We ran r²SCAN+rVV10 on Ca3Cu2 (Cmc21, #36) and found that its mean Bader charge (Ca) is 1.11 e and its mean Bader charge (Cu) is -1.53 e.
We ran DFT-r2SCAN on Co2GeSn (P21/c, #14) and found that its mean Bader charge (Co) is -0.24 e, its mean Bader charge (Sn) is 0.41 e and its mean Bader charge (Ge) is 0.06 e.
We ran r²SCAN+rVV10 on Ba2LaS5Sn (Cmc21, #36) and found that its mean Bader charge (Ba) is 1.50 e, its mean Bader charge (La) is 1.90 e, its mean Bader charge (Sn) is 1.25 e and its mean Bader charge (S) is -1.23 e.
When GdOS (Cmce) is calculated with DFT-r2SCAN, the mean Bader charge (Gd) is 2.08 e, the mean Bader charge (O) is -1.37 e and the mean Bader charge (S) is -0.71 e.